Simulation summary

Calculations on OsCsF6 (space group R-3) (+3% [1-100] uniaxial strain, lateral dimensions fixed) with PBEsol yield a net magnetic moment μ of 0.38 μB/atom.
With TM, we obtain for GaFeCo2 (space group P4/mmm) a net magnetic moment μ of 1.24 μB/atom. In experiments on GaFeCo2 (Heusler), the saturation moment per atom is 1.26 μB.
Calculations on VZr2C2N (space group I4/mmm) with PBEsol yield a net magnetic moment μ of 0.03 μB/atom.
With r2SCAN, we obtain for NiMnO2 (space group Cmmm) (remark: doubtful) a net magnetic moment μ of 1.23 μB/atom.
With TM, we obtain for VS2 (space group R-3m) (-0.8% (0001) biaxial strain) a net magnetic moment μ of 0.17 μB/atom.
With WC, we obtain for Sr2FeAgO6 (space group R-3) a net magnetic moment μ of 0.36 μB/atom.
With r2SCAN+rVV10, we obtain for BiCr2AgF8 (space group I422) a net magnetic moment μ of 0.67 μB/atom.
Calculations on CoFeMn2Y2Ge4 (space group C222) with HISS yield a net magnetic moment μ of 1.24 μB/atom.